- monoclinic HfO₂, Cuᵢ–Al(Hf) complex, charge +3, spin 1/2, about C1 symmetry, nucleus: Hf with 7 O at 2.01 to 2.31 Å, 2.14 Å from the atom with the most spin: DD-PBE0 on HSE06 geometries (remark: the isotropic part lacks core polarization) isotropic hyperfine coupling constant of ¹⁷⁷Hf -19.7 MHz, dipolar ¹⁷⁷Hf hyperfine coupling constant T (A∥ = a_iso + 2T) -0.73 MHz